Calculated properties

When Y3TiB8 (P6/mmm) is calculated with PET-OMAD-S (machine-learned potential), the C44 is 166.8 GPa, the highest phonon frequency at q = 0 for the cell used in the calculation is 794.7 1/cm, the energy relative to the composition-weighted average of YB2 and TiB2 in their P6/mmm forms is 54.74 meV/atom, the polycrystalline Poisson's ratio ν (Hill average) is 0.144, the polycrystalline P-wave velocity is 8.801 km/s and the aggregate shear-wave velocity V_S is 5.674 km/s.

We ran PET-OMat-S (machine-learned potential) on Ca4BiTe2I (I4/mmm) and found that its C44 is 14.46 GPa, its polycrystalline Poisson's ratio ν (Hill average) is 0.227, its polycrystalline P-wave velocity is 3.438 km/s, its aggregate shear-wave velocity V_S is 2.042 km/s and its Θ_D (elastic) is 207.9 K.

When KHgF (P4/nmm) is calculated with PET-MAD-S 1.6 (machine-learned potential), the C44 is 2.50 GPa, the polycrystalline Poisson's ratio ν (Hill average) is 0.346, the polycrystalline P-wave velocity is 2.258 km/s, the aggregate shear-wave velocity V_S is 1.096 km/s and the Θ_D (elastic) is 126.8 K.

We ran r2SCAN on CsCl-type InLa and found that its C44 is 40.02 GPa and its polycrystalline Poisson's ratio ν (Hill average) is 0.309.

We ran SevenNet-l3i5 (machine-learned potential) on ScZrInGa (P4mm) (remark: doubtful: it relaxed to a cell whose proportions differ from the given one's by over 8%) and found that its C44 is 25.90 GPa, its polycrystalline Poisson's ratio ν (Hill average) is 0.377, its polycrystalline P-wave velocity is 4.206 km/s, its aggregate shear-wave velocity V_S is 1.868 km/s and its Θ_D (elastic) is 228.3 K.

We ran PET-OMat-S (machine-learned potential) on In2Ga5P3As4 (R3m) and found that its C44 is 32.31 GPa, its polycrystalline Poisson's ratio ν (Hill average) is 0.251, its H_V (empirical estimate) is 5.453 GPa, its polycrystalline P-wave velocity is 4.771 km/s, its aggregate shear-wave velocity V_S is 2.751 km/s and its Θ_D (elastic) is 314.7 K.

We ran PET-OMat-S (machine-learned potential) on CaMg6Y (P-6m2) and found that its C44 is 15.32 GPa, its polycrystalline Poisson's ratio ν (Hill average) is 0.310, its polycrystalline P-wave velocity is 4.946 km/s, its aggregate shear-wave velocity V_S is 2.594 km/s and its Θ_D (elastic) is 292.3 K.

When Sn3SiO8 (R-3) is calculated with PET-OMat-S (machine-learned potential), the C44 is 92.91 GPa, the polycrystalline Poisson's ratio ν (Hill average) is 0.281, the polycrystalline P-wave velocity is 7.322 km/s, the aggregate shear-wave velocity V_S is 4.043 km/s and the Θ_D (elastic) is 613.7 K.

When KPbSeI (R3m) is calculated with PET-MAD-S 1.6 (machine-learned potential), the C44 is 17.48 GPa, the polycrystalline Poisson's ratio ν (Hill average) is 0.276, the polycrystalline P-wave velocity is 2.791 km/s, the aggregate shear-wave velocity V_S is 1.552 km/s and the Θ_D (elastic) is 155.5 K.

When GaAl2PN2 (P3m1) is calculated with PET-OMAD-S (machine-learned potential), the C44 is 64.45 GPa, the polycrystalline Poisson's ratio ν (Hill average) is 0.293, the H_V (empirical estimate) is 10.04 GPa, the polycrystalline P-wave velocity is 7.734 km/s, the aggregate shear-wave velocity V_S is 4.184 km/s and the Θ_D (elastic) is 586.5 K.

We ran PET-OMat-S (machine-learned potential) on Ca3S2Se (P-3m1) and found that its C44 is 41.14 GPa, its polycrystalline Poisson's ratio ν (Hill average) is 0.225, its polycrystalline P-wave velocity is 5.840 km/s, its aggregate shear-wave velocity V_S is 3.480 km/s and its Θ_D (elastic) is 395.4 K.

We ran PET-OMat-S (machine-learned potential) on TaNb3CN3 (P4mm) and found that its C44 is 63.56 GPa, its polycrystalline Poisson's ratio ν (Hill average) is 0.324, its polycrystalline P-wave velocity is 6.903 km/s, its aggregate shear-wave velocity V_S is 3.523 km/s and its Θ_D (elastic) is 526.7 K.

When TaNb2Pd3 (P4/mmm) is calculated with MACE-MPA-0 (machine-learned potential), the C44 is 98.07 GPa, the polycrystalline Poisson's ratio ν (Hill average) is 0.343, the polycrystalline P-wave velocity is 4.998 km/s, the aggregate shear-wave velocity V_S is 2.441 km/s and the Θ_D (elastic) is 321.7 K.

We ran PET-OMat-S (machine-learned potential) on CaNi4AsP2 (P4/mmm) and found that its C44 is 68.46 GPa, its polycrystalline Poisson's ratio ν (Hill average) is 0.299, its polycrystalline P-wave velocity is 5.762 km/s, its aggregate shear-wave velocity V_S is 3.086 km/s and its Θ_D (elastic) is 425.6 K.

We ran MACE-MPA-0 (machine-learned potential) on TiRuGe (P-62m) (remark: doubtful: it relaxed to a cell whose proportions differ from the given one's by over 8%) and found that its C44 is 80.14 GPa, its polycrystalline Poisson's ratio ν (Hill average) is 0.353, its polycrystalline P-wave velocity is 5.673 km/s, its aggregate shear-wave velocity V_S is 2.705 km/s and its Θ_D (elastic) is 366.6 K.

We ran LDA on In3Al2P2Sb3 (R3m) and found that its C44 is 25.63 GPa, its polycrystalline Poisson's ratio ν (Hill average) is 0.291, its H_V (empirical estimate) is 4.202 GPa, its polycrystalline P-wave velocity is 4.383 km/s, its aggregate shear-wave velocity V_S is 2.381 km/s and its Θ_D (elastic) is 260.6 K.

When VZn3Ga3 (R-3m) is calculated with PET-MAD-S 1.6 (machine-learned potential), the C44 is 42.81 GPa, the polycrystalline Poisson's ratio ν (Hill average) is 0.263, the polycrystalline P-wave velocity is 4.828 km/s, the aggregate shear-wave velocity V_S is 2.736 km/s and the Θ_D (elastic) is 362.7 K.

When InAl2As2Bi (P3m1) is calculated with PBEsol, the C44 is 23.37 GPa, the polycrystalline Poisson's ratio ν (Hill average) is 0.291, the polycrystalline P-wave velocity is 4.116 km/s, the aggregate shear-wave velocity V_S is 2.235 km/s and the Θ_D (elastic) is 246.1 K.

We ran MACE-MPA-0 (machine-learned potential) on CsKSeS (P3m1) and found that its C44 is 7.93 GPa, its polycrystalline Poisson's ratio ν (Hill average) is 0.260, its polycrystalline P-wave velocity is 2.830 km/s, its aggregate shear-wave velocity V_S is 1.613 km/s and its Θ_D (elastic) is 157.3 K.

When Cs3KTe2 (P-4m2) is calculated with PET-OMAD-S (machine-learned potential), the C44 is 3.49 GPa, the polycrystalline Poisson's ratio ν (Hill average) is 0.347, the polycrystalline P-wave velocity is 2.156 km/s, the aggregate shear-wave velocity V_S is 1.043 km/s and the Θ_D (elastic) is 92.50 K.

When TiHfCu2Ge4 (P4mm) is calculated with PET-OMat-S (machine-learned potential), the C44 is 78.23 GPa, the polycrystalline Poisson's ratio ν (Hill average) is 0.262, the polycrystalline P-wave velocity is 4.819 km/s, the aggregate shear-wave velocity V_S is 2.736 km/s and the Θ_D (elastic) is 361.0 K.

When Ga4Al2As5Sb (P3m1) is calculated with PET-MAD-S 1.6 (machine-learned potential), the C44 is 30.70 GPa, the polycrystalline Poisson's ratio ν (Hill average) is 0.251, the H_V (empirical estimate) is 5.553 GPa, the polycrystalline P-wave velocity is 4.806 km/s, the aggregate shear-wave velocity V_S is 2.770 km/s and the Θ_D (elastic) is 317.7 K.

When LaPtGe2Al (I4mm) is calculated with SevenNet-l3i5 (machine-learned potential), the C44 is 21.70 GPa, the polycrystalline Poisson's ratio ν (Hill average) is 0.387, the polycrystalline P-wave velocity is 3.935 km/s, the aggregate shear-wave velocity V_S is 1.687 km/s and the Θ_D (elastic) is 207.3 K.

When antiperovskite Mg3NBi is calculated with LDA, the C44 is 72.28 GPa, the polycrystalline Poisson's ratio ν (Hill average) is 0.204, the polycrystalline P-wave velocity is 5.265 km/s, the aggregate shear-wave velocity V_S is 3.211 km/s and the Θ_D (elastic) is 416.0 K.